Simulation summary

1. scandium gallium aluminum nitride (ScGa₂Al₃N₆) (C2/m, #12): SevenNet-0 (machine-learned potential) lowest optical-branch frequency at the BZ center (negative for an imaginary mode) 184.4 cm-1